Task: estimate the B3LYP-D4/C-PCM result for the intermediate along the aqueous H2SO5 oxidation pathway of the Si–Si bond in the silicon model cluster SiH2F-SiH3 (3 further explicit waters, etchant at 1 mol/L, its parts already together, multistep oxidation; at this point: adduct).
Answer: Si-Si bond distance (bond to the leaving group) 2.363 Å, d(Si–O) of the new bond 1.964 Å and new bond–leaving group bond angle 85 degrees

Task: estimate the r2SCAN ΔSCF on r2SCAN+rVV10 geometries result for a Cr atom (in C4CrO4; bonded to 4 C, and to 3 Rh of the surface) of reacted Cr(CO)6 (split into C4CrO4 (on Rh) and 2 × CO (on Rh)) on clean Rh(111) (coverage 1.01 × 10¹⁴ cm⁻²) (remark: its lab check passed, but had no case like this; its calibration, in a metal, may not carry over; other products may be lower; less sure for a transition metal in a compound).
Answer: Cr 2p3/2 BE (vs. EF, one-point calibration to experiment) 573.88 eV

Task: estimate the HSE06 on r2SCAN geometries result for a Ga atom (bonded to 4 O; 3.99 Å from the defect) at an O vacancy holding one H (charge +1; as H on metal; the missing O was bonded to 3 Ga; nearest metals Ga at 1.6 Å, Ga at 1.9 Å, Ga at 3.0 Å, Ga at 3.2 Å and Ga at 3.6 Å) in amorphous gallium zinc oxide with an atomic Ga:Zn ratio of 5:1 (remark: such values missed their lab check; a learned potential made the glass; includes a lasting rearrangement of the glass).
Answer: ⁷¹Ga NMR quadrupolar coupling parameter C_Q 18.8 MHz

Q: What does r2SCAN ΔSCF on r2SCAN+rVV10 geometries give for a C atom (in C9H24N3O3Zr; bonded to 2 H, N and C; one of 2 alike) of the adsorbed product of the step O-Zr(NEtMe)3* + O3 → O-Zr(NEtMe)2(NMeCHMe-OOOH)* (earlier: Zr(NEtMe)4 binds at O-H and loses NEtMe as HNEtMe) on (101) face of alpha-cristobalite SiO2 carrying 4.9 hydroxyls per square nanometre as single silanols (coverage 0.61 × 10¹⁴ cm⁻²) (remark: not checked against measurements; the product may have lower forms)?
A: The C 1s core-electron binding-energy shift referenced to the C with 2 H, N and C neighbours in gas-phase TEMAZr is -0.07 eV, the initial-state part of the C 1s shift (relative to C bonded to 2 H, N and C in gaseous Zr(NEtMe)4) is 0.46 eV and the final-state (screening) part of the C 1s shift (relative to C bonded to 2 H, N and C in gaseous Zr(NEtMe)4) is -0.53 eV.

Task: estimate the HSE06 result for a vacant O site near the interface of SiO2 on both polar faces of Al0.25Ga0.75N (4.4 Å inside a-SiO2, from interface 1, the metal face (0001) of Al0.25Ga0.75N against SiO2, at a 2-fold Si-coordinated site) (remark: one site in one model).
Answer: total spin magnetisation in charge state +1 1 μ_B, shortest Si–Si internuclear distance across the vacancy with defect charge q = +1 5.72 Å and largest local magnetic moment by Hirshfeld analysis, on Si, charge state +1 0.71 μ_B

Q: What does r2SCAN+rVV10 on r2SCAN geometries give for one impact of a neutral 25 eV Ar atom on bare anatase TiO2(101) (along the normal, aimed 0.1 Å from the highest Ti atom, closest distance of the line 1.58 Å to O at the top and 0.10 Å to Ti 0.9 Å below the top, with the slab at 0 K) (remark: not checked against measurements; one trajectory, not a mean)?
A: The permanent energy change of the relaxed substrate and any sputtered or scattered species at rest, referenced to the unbombarded substrate and free projectile is 2.65 eV.

Q: What does HISS give for Zn on Hf's site near the interface of amorphous HfO2 on amorphous In3GaZn2O8 (2.0 Å into the amorphous HfO2 from interface 1, at a site bonded to 8 O, Fermi level at the VBM of amorphous In3GaZn2O8, against hcp Zn and hcp Hf) (remark: one site in one model; a hybrid's energy for a metal is a doubtful reference; not checked against measurements)?
A: The E^f (q = +1) is 8.12 eV.

Q: What does HSE06 ΔSCF on r2SCAN+rVV10 geometries give for a surface Zn atom (bonded to 2 O and F, and to F of the adsorbate; 2.6 Å below the adsorbate-free surface's top heavy atom) beside intact adsorbed MoF6 on fluorinated hexagonal (wurtzite) ZnO(10-10) with a surface F density of 11.9 nm⁻² (coverage 0.75 × 10¹⁴ cm⁻²) (remark: its lab check passed, but had no case like this; the surface is metastable, as it has a lower form; partly dissociated, with a bond stretched by over 18%; its calibration, in a metal, may not carry over; at best metastable, as a reacted form is lower; a bond of the surface opens)?
A: The Zn 2p3/2 binding energy (referenced to the vacuum level of the adsorbate-free surface, calibrated to one measured line) is 1029.12 eV.

Task: estimate the r2SCAN result for W at the Cu(111)/C-terminated 3C-SiC(-1-1-1) coincidence interface (1 solute per 0.72 nm², 13:9 surface unit cell match, twist angle 13.9°, SiC strain -1.4% and -1.4%) (remark: not checked against measurements; an idealized interface, with no sites tried inside the SiC).
Answer: solute free-surface segregation energy, Cu fracture surface vs bulk Cu substitutional site (negative if favourable) -0.16 eV

Task: estimate the r2SCAN on HSE06 geometries result for Si on Hf's site next to interstitial O in HfO2 (Pca21) (charge -1, spin 1/2, about C1 symmetry, nucleus: O with 1 Si at 1.77 Å and 2 Hf at 2.15 to 2.34 Å, 2.48 Å from the atom with the most spin) (remark: this charge is never the stable one; the electron may be partly the host's own).
Answer: ¹⁷O quadrupolar coupling constant CQ -4.03 MHz and N↑ − N↓ in the atom's Voronoi cell 0.041 electrons

Task: estimate the RPBE//rev-vdW-DF2 result for the reaction SiH2Cl2* → SiH2Cl* + Cl* on Si-terminated C54-TiSi2(111) precovered with 1.7 C6H6 per nm² (1.82 nm² cell) (remark: the saddle has no imaginary mode on a rigid slab).
Answer: reverse reaction barrier with respect to separately adsorbed products 0.55 eV and TS energy vs. gas-phase reactant 0.49 eV

Q: What does LAK on r2SCAN geometries give for an In atom (bonded to 5 O at 2.07 to 2.17 Å) in amorphous oxide with a metal composition of In:Ga:Zn = 2:3:1 (defect-free, melt-quenched sample 6) (remark: such values missed their lab check, which had only other elements; a learned potential made the glass)?
A: The ¹¹⁵In quadrupole coupling C_Q (eQV_zz/h) is 278 MHz.

Task: estimate the HSE06 result for the Ag interstitial in macedonite (lead(II) titanate) (remark: a further charge may be stable; a lower state may be missing; this method missed its lab check).
Answer: highest stable charge state 3 e and lowest stable charge state 0.00 e

Q: What does rev-vdW-DF2 give for SiH3N(CH3)2 adsorbed on Si-terminated CoSi2(111) precovered with 3.4 (EtCp) per nm² (1.49 nm² cell) (remark: the layer has a lower arrangement that the search missed)?
A: The q_Bader(ads) is 0.00 e, the ΔWF on adsorption is 0.10 eV and the largest harmonic frequency of the adsorbed species is 2999 cm^-1.

Task: estimate the r2SCAN result for a substrate-free layer, 0.44 nm thick, parallel to the (101) plane of tetragonal Al3Zr (zirconium trialuminide) (I4/mmm) (D0_23 structure, 9-layer slab, both surfaces Al-terminated, cut plane 0.49 Å above the next Al layer, T = 300 K, current along [010], projected onto atomic spheres) (remark: the relaxation wasn't fully converged; magnetic here, unlike the bulk, perhaps spuriously; functionals differ widely on its moments).
Answer: proportion of the total ballistic conductance G_bal in atomic plane 1 from the top (a plane of aluminum) 4.7 %, proportion of the total ballistic conductance G_bal in atomic plane 2 from the top (a plane of aluminum) 4.0 %, proportion of the total ballistic conductance G_bal in atomic plane 3 from the top (a plane of aluminum) 2.9 %, proportion of the total ballistic conductance G_bal in atomic plane 4 from the top (a plane of zirconium) 37.1 % and proportion of the total ballistic conductance G_bal in atomic plane 5 from the top (a plane of aluminum) 2.8 %

Task: estimate the r2SCAN result for a Zn atom (bonded to 4 O; 3.84 Å from the defect) at interstitial H (charge -1; as H on metal; nearest metals Zn at 1.7 Å, Zn at 1.7 Å, Zn at 2.6 Å, Ga at 2.7 Å and Zn at 2.7 Å) in amorphous Ga-Zn oxide (Ga:Zn = 1:2) (remark: such values missed their lab check; a learned potential made the glass; usually not the lowest form at this charge).
Answer: electric quadrupole interaction constant C_Q(⁶⁷Zn) 29.2 MHz and electric field gradient asymmetry parameter 0.19

Q: What does binary-encounter-Bethe (BEB) theory on G0W0 levels//ωB97X-D3(BJ) give for gaseous Se(OMe)2 (name: dimethoxoselenium) (remark: not checked against measurements)?
A: The peak position of the electron-impact ionization cross section is 76 eV.

Q: What does r2SCAN give for Hf on Ga's site next to a vacancy of Ga in β-Ga2O3 (C2/m) (on the Ga site with 4 O neighbours at a mean 1.84 Å and the Ga site with 4 O neighbours at a mean 1.84 Å, net spin 2 μB at charge +2 and 1 μB at charge +1) (remark: the spin is unsure; one charge is never the lowest (negative U); the pair isn't bound at some charges; the host also self-traps holes; such energies were too low in their lab check)?
A: The vertical photoionization energy for hole emission from charge state +2 is 2.57 eV.

Task: estimate the B3LYP-D4/C-PCM with no outer waters result for [SiO2(C9H6NO)(OH)]2− in water (tetrahedral, singlet, ligand bound by 1 phenolic O; ligand, in any protonation state: 8-hydroxyquinolinate).
Answer: O–H distance for the bond involving the most positive hydrogen atom 0.968 Å, zero point energy EZP 395.8 kJ mol⁻¹ and CN_Si 4

Q: What does HSE06 give for a N–N defect pair (N_O–N_O) in rhombohedral lanthanum aluminium oxide (ground-state structure at each charge state q) (remark: rough, as the host's stress is far from linear; depends on the cell's size; not checked against measurements)?
A: The relaxation volume in charge state +4 with the Fermi level at the valence band maximum is 19.9 Å3, the relaxation volume in charge state +4 with the Fermi level at the conduction band minimum is 14.1 Å3, the formation energy shift per percent of tensile biaxial (001) strain, q = +4, at EF = EV is -265 meV/%, the minimum ∂E_form/∂ε over orientations, uniaxial tension along [100] with lateral relaxation, charge state +4, Fermi level at Ev is -92 meV/% and the maximum strain derivative of the defect formation energy over orientations, uniaxial tension along [100], charge state +4, Fermi level at the VBM is -15 meV/%.

Task: estimate the rev-vdW-DF2 result for an ordered monolayer of the thiol C18H38S (R-SH → RS* + H*, R = octadecyl, H* on a surface anion) on bare monoclinic ZrO2(001) (remark: not checked against measurements; the surface may rebuild to a lower form; a small difference, which magnifies errors; at one density or more, includes a rearrangement of the surface).
Answer: differential reaction energy per molecule from 2.48 to 3.73 molecules/nm² (negative = favorable) -3.0 eV

Task: estimate the r2SCAN with semicore states result for an O atom (bonded to 3 Ga at 1.86 to 1.88 Å) (the 3rd highest in coupling of 3 such) in amorphous indium gallium oxide with an atomic In:Ga ratio of 1:5 (defect-free, melt-quenched sample 4) (remark: such values missed their lab check; a learned potential made the glass).
Answer: ¹⁷O C_Q 5.41 MHz

Q: What does r2SCAN+rVV10 give for initially bare 4H-SiC(11-20), after adsorbing 11.2 HCl per nm² (1.07 nm² cell) (remark: a rebuilt layer, which a real surface needn't reach)?
A: The avg. Bader partial charge prior to modification, surface C binding 1 added H is -2.79 e, the mean net atomic charge (Bader) after modification, surface C with 1 added H neighbours is -2.24 e, the average backbond length to Si before the modification for surface C bound to 1 of the added H (intact backbonds only) is 1.818 Å and the mean bond distance from surface C carrying 1 added H to its back-bonded Si neighbours, intact bonds, after modification is 1.858 Å.

Task: estimate the PBEsol ΔSCF on r2SCAN+rVV10 geometries result for a C atom (in C6H14N; bonded to H, N and 2 C; C-N 1.50 Å, C-C 1.53 to 1.54 Å) of the adsorbed product of the step SiH3(NiPr2) → SiH3* + NiPr2* on W(110), with half a layer of O in threefold hollows (2×1) (coverage 0.88 per nm²) (remark: its lab check passed, but had no case like this; the product may have lower forms).
Answer: C 1s BE (vs. EF, one-point calibration to experiment) 285.22 eV